1. the reaction RuO4* → RuO3* + O* on Ru(0001) precovered with 5.9 NH per nm², 1.02 nm² cell: r2SCAN+rVV10//rev-vdW-DF2 (remark: the same calculation in rev-vdW-DF2 missed its lab check on clean surfaces' barriers; the top lies below the separated reactants or products) apparent activation energy relative to the gas-phase reactant -4.77 eV
2. reaction HBr* → Br* + H* on Si-terminated C54-TiSi2(111) precovered with 8.8 Br per nm², surface cell area 1.36 nm²: r2SCAN+rVV10//rev-vdW-DF2 (remark: the same calculation in rev-vdW-DF2 missed its lab check on clean surfaces' barriers; the layer has a lower arrangement that the search missed; the surface itself rearranges; the layer rearranges into a higher form than its reference, and a lower one may exist; the search may have missed a lower arrangement of the layer; may include a further rebuilding of the surface; the layer is metastable) apparent activation energy relative to the gas-phase reactant 0.88 eV
3. the reaction Al(CH3)3* → Al(CH3)2* + CH3* on Al-terminated θ-CuAl2(001) precovered with 1.6 acac per nm², 1.83 nm² cell, acac: acetylacetonate: r2SCAN+rVV10//rev-vdW-DF2 (remark: the same calculation in rev-vdW-DF2 missed its lab check on clean surfaces' barriers) apparent activation energy relative to the gas-phase reactant -0.84 eV
4. the reaction O2* → 2 O* on Rh(111) precovered with 2.0 CH2CHCH2 per nm², 1.01 nm² cell: rev-vdW-DF2 (remark: this method missed its lab check on clean surfaces' barriers; any barrier to entering the layer is left out) apparent activation energy relative to the gas-phase reactant -1.78 eV
5. reaction Co(iPr-dad)2* → Co(iPr-dad)* + iPr-dad* on Al/Co-terminated CoAl(110), iPr-dad: 1,4-diisopropyl-1,4-diazabutadiene: RPBE//rev-vdW-DF2 (remark: DFT didn't follow the whole path) apparent activation energy relative to the gas-phase reactant 1.27 eV
6. loss of one I atom from adsorbed Al(CH3)I2 to the Mo(110) surface, leaving Al(CH3)I* and I*: r2SCAN+rVV10//rev-vdW-DF2 (remark: the same calculation in rev-vdW-DF2 missed its lab check; the path may not begin at the reactant's pose) apparent activation energy relative to the gas-phase reactant -1.00 eV
7. the reaction BH2N(C(CH3)(NCH3))(CH3)* → Me-amd* + BH2* on Ir(111), Me-amd: N,N'-dimethylacetamidinate: optB88-vdW//rev-vdW-DF2 (remark: the same calculation in rev-vdW-DF2 missed its lab check; only an estimate, as no saddle converged; further bonds break past the saddle) apparent activation energy relative to the gas-phase reactant -1.99 eV
8. loss of one Br atom from adsorbed SiBr4 to the surface, forming SiBr3* and Br*, on Si-terminated MoSi2(112) in the tetragonal phase: RPBE//rev-vdW-DF2 apparent activation energy relative to the gas-phase reactant 0.79 eV
9. dissociation of adsorbed AlH2(acac) into adsorbed AlH2 and adsorbed acac on Al/Sc-terminated Al3Sc(111), acac: acetylacetonate: RPBE//rev-vdW-DF2 apparent activation energy relative to the gas-phase reactant 0.40 eV
10. the reaction TaBr5* → TaBr4* + Br* on N-terminated ε-TaN(10-11): optB88-vdW//rev-vdW-DF2 (remark: the same calculation in rev-vdW-DF2 missed its lab check; it probably has a faster way to split; a reactant or product has no intact minimum) apparent activation energy relative to the gas-phase reactant -4.53 eV
11. SiI3N(C(CH3)(NCH3))(CH3)(a) fragmentation to SiI2N(C(CH3)(NCH3))(CH3)(a) + I(a) on (111)-oriented NiSi2 with a terminating layer of Si: optB88-vdW//rev-vdW-DF2 (remark: the same calculation in rev-vdW-DF2 missed its lab check; the top lies below the separated reactants or products) apparent activation energy relative to the gas-phase reactant -0.86 eV
12. TiSi(210) surface reaction SiBr4* → SiBr3* + Br* (Si-terminated slab, cell edges b < c < a): RPBE//rev-vdW-DF2 (remark: the saddle is mainly another motion than the bond's breaking) apparent activation energy relative to the gas-phase reactant 0.47 eV